Calculated properties

1. molybdenum in Im-3m, #229, (100) cleavage with W replacing Mo atoms at the fracture plane, 2.52 W atoms/nm² (1 per 4 primitive surface cells), charge-neutral supercell, cleaved between atomic layers 1.58 Å apart: r²SCAN (remark: not checked against measurements; r2SCAN probably overstates the clean faces' magnetism) rigid ΔW_sep per W atom (doped minus pure crystal) 0.54 eV, critical cleavage stress σc for rigid separation 44.3 GPa, relative change in peak traction with respect to the pure crystal 3.3 %